Simulation summary

Formula; Case; Method; Remark; Result
amorphous SiO2 with 1.4 free OH per nm²; ligand transfer O* + TaF5 → O-TaF4* + F*, which hands F to a top Si atom (originally bonded to 4 O), 1.45 nm² cell; r2SCAN+rVV10; "not checked against measurements; one patch of a glass that a learned potential made; the site is in a strained three-membered ring; the surface is metastable, as it has a lower form"; "E_ads before reaction (negative = bound) -1.36 eV; lowest reaction energy found among the sites, separated reactants to product -2.51 eV"
Ge(111), with one H on each top Ge atom; etch step (*Ge)3Ge(OH) + H2O(g) → (*Ge)2Ge(OH)2 + *GeH (H2O breaking the Ge-Ge back bond), 1.25 nm² cell; HSE06-D3(BJ)//r2SCAN+rVV10; not checked against measurements; "adsorption energy E_ads before reaction (negative = exothermic) -0.39 eV; reaction energy from separated reactants to product 0.77 eV"